Calculated properties

Q: What does ωB97M-V//r²SCAN+rVV10 give for the reaction OH* + EtOH → OEt* + H2O (surface group's replacement) on hydroxylated wurtzite ZnO(0001) surface with a bridging OH density of 5.6 nm⁻² (periodic surface cell, 1.08 nm²) (remark: not checked against measurements; the polar slab has an unscreened field; the product isn't quite the equation's)?
A: The reaction energy with both reactants and products at infinite separation is -0.12 eV, the reaction energy to the adsorbed product state, referenced to the separated reactants, before desorption is -1.13 eV and the desorption energy of the gas-phase product is 1.02 eV.

Q: What does RPBE//rev-vdW-DF2 give for PH3* → PH2* + H*, Al/Cu-terminated θ-CuAl2(101) (remark: not checked against measurements)?
A: The energy of reaction with all species adsorbed separately is -0.37 eV.

Q: What does r²SCAN+rVV10 give for the reaction F* + H* → HF(g) (recombinative desorption) at two bonded surface atoms (Si-F and C-H) on (11-20)-oriented 4H-SiC with an otherwise H-saturated surface (slab area 1.07 nm² per cell) (remark: not checked against measurements)?
A: The E(separated products) − E(initial state) is 4.56 eV, the reaction energy excluding product desorption is 3.93 eV and the E_des of the gas-phase product is 0.63 eV.

Task: estimate the optB88-vdW//rev-vdW-DF2 result for the reaction Cu(hfac)2* + H* → Cu(hfac)* + Hhfac* on Cu(111) (Hhfac: hexafluoroacetylacetone (enol), hfac: hexafluoroacetylacetonate) (remark: this method puts whole depositions too far uphill).
Answer: energy of reaction with all species adsorbed separately 0.25 eV

Q: What does r²SCAN+rVV10 give for the reaction O-Si(OEt)3* → O-SiH(OEt)2* + MeCH=O (β-hydride elimination; following O-H* + Si(OEt)4 → O-Si(OEt)3* + EtOH; the grafted Si is bonded to one O of the surface) on α-cristobalite SiO2(101) surface with a single-silanol density of 4.9 nm⁻² (periodic surface cell, 1.63 nm²) (remark: not checked against measurements)?
A: The net reaction energy to the desorbed, separated products is 2.34 eV, the reaction energy, final state = products on the surface before desorption is 1.92 eV and the desorption energy of the gas-phase product is 0.42 eV.

Task: estimate the RPBE//rev-vdW-DF2 result for the reaction cyclo[CH(SiI2)CHCHCHCH]* → cyclo[CH(SiI)CHCHCHCH]* + I* on Si-terminated C49-TiSi2(021) (axes a < c < b) (remark: not checked against measurements).
Answer: energy of reaction with all species adsorbed separately -1.23 eV

Task: estimate the rev-vdW-DF2 result for the reaction SiCl3* → SiCl2* + Cl* on Si/Ti-terminated Ti5Si3(0001) (remark: not checked against measurements; the program warned about an electronic state).
Answer: energy of reaction with all species adsorbed separately -1.49 eV

Q: What does r²SCAN+rVV10 give for the reaction CH3* + H* → CH4(g) (recombinative desorption) at two bonded surface atoms (C-CH3 and C-H) on otherwise H-terminated diamond (110) surface (periodic surface cell, 1.07 nm²) (remark: not checked against measurements)?
A: The net reaction energy to the desorbed, separated products is 1.93 eV, the reaction energy, final state = products on the surface before desorption is 1.78 eV and the desorption energy of the gas-phase product is 0.15 eV.